Calculated properties

At the r²SCAN level, a native molybdenum interstitial in beta-gadolinium molybdate (space group P-42_1m) (remark: with the framework broken) shows a Mo binding energy (one added atom) of -3.01 eV.